r²SCAN predicts that Sc4Co3Ni in P4/mmm has an absorption of a small sphere in water (400 to 700 nm) of 13 μm²/μm³ and an absorption of a small sphere in water (700 to 1350 nm) of 7.1 μm²/μm³.
r²SCAN gives ZrPd₇Sn₂ in I4/mmm an interband ε2 (0.5 eV) of 47, an interband ε2 (0.75 eV) of 22, an interband ε2 (1 eV) of 17, an interband ε2 (1.25 eV) of 23, an interband ε2 (1.5 eV) of 29 and an interband ε2 (2 eV) of 33.
r2SCAN+rVV10 gives Ba₂PoF₂ in I4/mmm a distance to the next valence band of 0.00 eV.
r2SCAN+U gives Li₂MgMnBr₆ in R3 a field gradient Vzz (Mg) of 0.015 ×10²¹ V/m², a field gradient's asymmetry (Mg) of 0.00, a quadrupole coupling size (Mg) of 0.071 MHz, a highest NQR line (Mg) of 0.021 MHz, a field gradient Vzz (Mn) of 0.01 ×10²¹ V/m² and a field gradient's asymmetry (Mn) of 0.00.
r2SCAN+U predicts that LiSrMoF6 in P312 has a Curie Weiss temperature of -0.28 K.
r2SCAN+U gives BaMn₂Si₂O₇ in C2/c an electron density of states mass of 0.32 m_e, an effective density of conduction states at 300 K of 4.6e+18 per cm³, a distance to the next conduction band of its spin of 0.73 eV, a distance to the conduction bottom of the other spin of 0.04 eV, a hole mass of 26 m_e and a hole density of states mass of 7.1 m_e.
r²SCAN gives Pb(SCN)Cl in Pnma a field gradient Vzz (Cl) of -3.61 ×10²¹ V/m², a field gradient's asymmetry (Cl) of 0.20, a quadrupole coupling size (Cl) of 7.13 MHz and a highest NQR line (Cl) of 3.59 MHz.
r²SCAN predicts that Hf₂FeSi in Cmcm has an elastic constant (C44) of 94.1 GPa, an elastic constant (C55) of 123 GPa and an elastic constant (C66) of 78.9 GPa.